First-principles data

crystal	case	theory	remark	result
F-terminated Si(100)-(2×1), one F per dimer atom	etch step (*Si)2(*SiF)SiF + F(g) → (*Si)2SiF2 + *SiF (F• breaking the Si-Si dimer bond; doped with As; As in place of a subsurface Si, two bonds from the site), 1.18 nm² cell	r²SCAN+rVV10	-	length of the new Si-F bond in the product 1.58 Å
NH$_{2}$/NH-terminated a-Si$_{3}$N$_{4}$ (4.3 NH$_{2}$ nm⁻², 4.3 NH nm⁻²)	etch step (*N)2SiF2 + HF(g) + NH3(g) → (*N)SiF3 + *NH + NH3(g) (HF breaking the Si-N back bond, with NH3 as the proton's relay; once the site has reacted with 1 HF), at the Si that starts bonded to F at 1.59, F at 1.60, N at 1.71 and N at 1.73 Å, whose 1.71 Å bond breaks, 1.16 nm² cell	r²SCAN+rVV10	its edge-sharing tetrahedra may be unusually reactive; one patch of a glass that a learned potential made; one site of one small amorphous model; the surface is metastable, as it has a lower form	length of the new Si-F bond in the product 1.60 Å; length of the new N-H bond in the product 1.01 Å